Q: What does r²SCAN give for the (110) surface of YbHg [Pm-3m] (15.6 Å film)?
A: The mean distance to the nearest neighbour is 3.177 Å, the distance between the film's outermost nuclei is 13.09 Å and the shortest distance between two atoms is 3.143 Å.

Task: estimate the r²SCAN result for the (100) ZnNiYSi$_{2}$ surface [I-4m2] (3.9 Å film).
Answer: mean distance to the nearest neighbour 2.459 Å, distance between the film's outermost nuclei 2.929 Å and shortest distance between two atoms 2.297 Å

Q: What does r²SCAN give for the (010) Zn$_{2}$NiSc$_{3}$ surface [Cmmm] (6.9 Å film)?
A: The mean distance to the nearest neighbour is 2.752 Å, the distance between the film's outermost nuclei is 4.560 Å and the shortest distance between two atoms is 2.701 Å.

Task: estimate the HSE06 result for the (001) surface of BaSiTe3 [P-1] (7.9 Å film).
Answer: mean distance to the nearest neighbour 2.679 Å, distance between the film's outermost nuclei 6.858 Å and shortest distance between two atoms 2.417 Å

Q: What does r²SCAN give for the (100) Ga$_{2}$AgPtSr surface [P4/nmm] (4.4 Å film)?
A: The mean distance to the nearest neighbour is 2.632 Å, the distance between the film's outermost nuclei is 2.622 Å and the shortest distance between two atoms is 2.445 Å.

Q: What does r²SCAN give for the (11-20) surface of LaPdCuGa [R3m] (4.3 Å film)?
A: The mean distance to the nearest neighbour is 2.615 Å, the distance between the film's outermost nuclei is 2.177 Å and the shortest distance between two atoms is 2.478 Å.

Q: What does r²SCAN give for the (0001) surface of Co2Si3 [P-3m1] (4.6 Å film)?
A: The mean distance to the nearest neighbour is 2.319 Å, the distance between the film's outermost nuclei is 3.142 Å and the shortest distance between two atoms is 2.319 Å.

Q: What does r²SCAN give for the (110) Al$_{4}$Ru$_{5}$Ti surface [P4/mmm] (4.2 Å film)?
A: The mean distance to the nearest neighbour is 2.535 Å, the distance between the film's outermost nuclei is 2.113 Å and the shortest distance between two atoms is 2.524 Å.

Q: What does r²SCAN give for the (110) CrNb$_{2}$Ta$_{2}$N$_{5}$ surface [I4mm] (4.3 Å film) (remark: not the ground state)?
A: The mean distance to the nearest neighbour is 2.135 Å, the distance between the film's outermost nuclei is 2.675 Å and the shortest distance between two atoms is 2.094 Å.

Task: estimate the r²SCAN result for the (111) surface of Ba2Sr6Au [Fm-3m] (14.1 Å film).
Answer: mean distance to the nearest neighbour 3.346 Å, distance between the film's outermost nuclei 10.64 Å and shortest distance between two atoms 3.058 Å

Q: What does r²SCAN give for the (10-10) Pt$_{7}$Rh$_{2}$ surface [P-31m] (12.4 Å film)?
A: The mean distance to the nearest neighbour is 2.669 Å, the distance between the film's outermost nuclei is 10.82 Å and the shortest distance between two atoms is 2.569 Å.

Task: estimate the r²SCAN result for the (11-20) surface of ScPdSi [P-6m2] (4.2 Å film).
Answer: mean distance to the nearest neighbour 2.531 Å, distance between the film's outermost nuclei 2.167 Å and shortest distance between two atoms 2.457 Å

Q: What does r²SCAN give for the (11-20) surface of Zr2SbP [P63/mmc] (5.7 Å film)?
A: The mean distance to the nearest neighbour is 2.594 Å, the distance between the film's outermost nuclei is 4.448 Å and the shortest distance between two atoms is 2.469 Å.

Task: estimate the HSE06 result for the (010) surface of Cu2CdSiSSe3 [Cm] (11.9 Å film).
Answer: mean distance to the nearest neighbour 2.285 Å, distance between the film's outermost nuclei 12.12 Å and shortest distance between two atoms 2.154 Å

Task: estimate the PBEsol result for the (001) tin monosulfide surface [P2$_{1}$2$_{1}$2$_{1}$] (8.3 Å film).
Answer: mean distance to the nearest neighbour 2.565 Å, distance between the film's outermost nuclei 6.318 Å and shortest distance between two atoms 2.507 Å

Task: estimate the r²SCAN result for the (010) Ni$_{6}$PdCo$_{5}$ surface [Cmmm] (10.4 Å film).
Answer: mean distance to the nearest neighbour 2.442 Å, distance between the film's outermost nuclei 8.965 Å and shortest distance between two atoms 2.336 Å

Task: estimate the r²SCAN result for the (100) SnPd$_{8}$As$_{2}$ surface [P-1] (8.9 Å film).
Answer: mean distance to the nearest neighbour 2.493 Å, distance between the film's outermost nuclei 7.841 Å and shortest distance between two atoms 2.406 Å

Task: estimate the r²SCAN result for the (100) IrRu$_{3}$ surface [Imm2] (8.1 Å film).
Answer: mean distance to the nearest neighbour 2.571 Å, distance between the film's outermost nuclei 6.561 Å and shortest distance between two atoms 2.563 Å

Q: What does HSE06 give for the (11-20) lead metastannate surface [R-3c] (8.7 Å film)?
A: The mean distance to the nearest neighbour is 2.100 Å, the distance between the film's outermost nuclei is 7.884 Å and the shortest distance between two atoms is 1.941 Å.

Task: estimate the r²SCAN result for the (100) RuLaNAs surface [P4/nmm] (6.1 Å film).
Answer: mean distance to the nearest neighbour 2.112 Å, distance between the film's outermost nuclei 4.296 Å and shortest distance between two atoms 1.892 Å

Q: What does PBEsol give for a film, in (100) orientation, of ordered Hf$_{0.5}$Zr$_{0.5}$Zn$_{2}$ (about 8 Å thick ({11-20} on the underlying hexagonal axes), with Cd for the outermost Zn)?
A: The mean distance to the nearest neighbour is 2.653 Å, the height between the outermost atoms is 7.530 Å and the distance from a replaced site to the nearest atom of the rest of the film is 2.913 Å.

Task: estimate the r²SCAN result for the (110) surface of NbNi2Sn [Fm-3m] (13.0 Å film).
Answer: mean distance to the nearest neighbour 2.546 Å, distance between the film's outermost nuclei 11.59 Å and shortest distance between two atoms 2.493 Å

Task: estimate the r²SCAN result for the (010) Ir$_{2}$YB$_{2}$ surface [Fddd] (6.9 Å film).
Answer: mean distance to the nearest neighbour 2.201 Å, distance between the film's outermost nuclei 5.641 Å and shortest distance between two atoms 1.963 Å

Task: estimate the r²SCAN result for the (001) surface of CuIn2Sb2 [P21/c] (5.6 Å film).
Answer: mean distance to the nearest neighbour 2.626 Å, distance between the film's outermost nuclei 4.793 Å and shortest distance between two atoms 2.572 Å

Task: estimate the r²SCAN result for the (001) surface of Ba8AuIn2 [C2/m] (15.1 Å film).
Answer: mean distance to the nearest neighbour 3.471 Å, distance between the film's outermost nuclei 16.01 Å and shortest distance between two atoms 3.312 Å

Task: estimate the r²SCAN result for the (100) CoTa$_{4}$Si surface [I422] (9.2 Å film).
Answer: mean distance to the nearest neighbour 2.535 Å, distance between the film's outermost nuclei 7.645 Å and shortest distance between two atoms 2.447 Å

Task: estimate the r²SCAN result for the (010) PdTi surface [P2$_{1}$/m] (11.3 Å film).
Answer: mean distance to the nearest neighbour 2.649 Å, distance between the film's outermost nuclei 9.016 Å and shortest distance between two atoms 2.603 Å

Q: What does PBEsol give for the (110) Mg$_{4}$Sr surface [I4/m] (10.2 Å film)?
A: The mean distance to the nearest neighbour is 3.116 Å, the distance between the film's outermost nuclei is 8.647 Å and the shortest distance between two atoms is 2.911 Å.

Task: estimate the r²SCAN result for the (10-10) InAu$_{2}$Sr surface [P6$_{3}$/mmc] (12.4 Å film).
Answer: mean distance to the nearest neighbour 2.898 Å, distance between the film's outermost nuclei 10.56 Å and shortest distance between two atoms 2.780 Å

Q: What does HSE06 give for the (11-20) Zn$_{3}$Mg$_{2}$S$_{4}$Te surface [R3m] (7.9 Å film)?
A: The mean distance to the nearest neighbour is 2.358 Å, the distance between the film's outermost nuclei is 7.486 Å and the shortest distance between two atoms is 2.253 Å.

Task: estimate the PBEsol result for the (101) surface of Tl2SeCl2Br4 [I4/m] (11.6 Å film).
Answer: mean distance to the nearest neighbour 2.651 Å, distance between the film's outermost nuclei 8.953 Å and shortest distance between two atoms 2.376 Å

Q: What does HSE06 give for the (100) GaFrS$_{2}$ surface [C2/c] (10.3 Å film)?
A: The mean distance to the nearest neighbour is 2.582 Å, the distance between the film's outermost nuclei is 9.218 Å and the shortest distance between two atoms is 2.260 Å.